First-principles data

Task: estimate the mBJ result for cubic CoCaLiH6 in #216.
Answer: theoretical min. direct gap 3.479 eV

Task: estimate the DFT (r2SCAN) result for monoclinic AlInB2N4 in #6 (-2.25% uniaxial strain along [001]).
Answer: average volume per atom 9.0 A^3/atom

Task: estimate the DFT (PBEsol) result for monoclinic Cd2Si2AsP3 in #5 (remark: doubtful).
Answer: average high-frequency dielectric constant 11.64 and long-wavelength index of refraction (isotropic average) 3.412

Task: estimate the rVV10 result for Zr5VC6 in P-3m1 (remark: doubtful: it includes the strain energy of another functional's geometry).
Answer: E_f -0.76 eV per atom